Task: estimate the r2SCAN+rVV10 result for the band of the O-H stretch of weakly hydrogen-bonded OH bonded to Hf and Si (one mode per cell) at the reacting site after the step O-HfCl3* + N2H4 → O-HfCl2(NHNH2)* + HCl (earlier: HfCl4 binds at O-H and loses Cl as HCl) on hydroxylated (101) face of α-cristobalite SiO$_{2}$ with 4.9 OH nm⁻² present as single silanols (cell covering 1.6 square nanometres) (remark: such values missed their lab check in r2SCAN+rVV10; the product may have lower forms).
Answer: harmonic wavenumber 3623 cm-1 and harmonic wavenumber with D in place of H 2638 cm-1

Q: What does r²SCAN give for the Ga$_\text{Si}$–F$_\text{i}$ pair in diamond cubic Si (charge 0, C1 symmetry, local vibrational mode: the only one, mainly a stretch of Si-F)?
A: The harmonic wavenumber is 751 cm-1, the harmonic wavenumber (64-site cell, one k-point) is 736 cm-1 and the harmonic wavenumber (³⁰Si in place of ²⁸Si at a Si 1.65 Å from the defect's F) is 743 cm-1.